Calculated properties

Compound  Symmetry  Case  Theory  Remark  Result
In2Al2N3As  Pm, No. 6  biaxially strained by -3% in the (001) plane  r2SCAN meta-GGA  without LO-TO splitting  top zone-centre optical mode 687 cm-1
HfSi2  P6222  -  r2SCAN meta-GGA  -  lowest zone-center optical phonon frequency (negative if imaginary) 103.6 cm-1
HfNb5  Cmmm, No. 65  -  GGA-PBEsol  -  cell volume per atom 18.1 Å3/atom
Cd5MgSSe5  R3, No. 146  -  PET-MAD-S 1.6 (machine-learned potential)  -  lowest zone-center optical phonon frequency (negative if imaginary) 36.90 cm-1
ZrTi2Pt3Si3  P3m1  +2% biaxial strain in the (0001) plane  r2SCAN meta-GGA  -  static dielectric constant κ 21.5
Ag2PbSeTe2  Cmc21, No. 36  in the unit cell of Ag2SnSeTe2  GGA-PBEsol  -  density of electronic states g(E) within roughly 0.4 eV on either side of the Fermi level 0.559 states/eV per atom
Co5Pd  P-3m1, No. 164  external pressure of 5 GPa  PBEsol+SOC  -  net magnetic moment μ 1.44 μ_B/atom
Pb2CdSe2Te  Cm  -  MACE-MPA-0 (machine-learned potential)  -  cell volume per atom 29.6 Å3/atom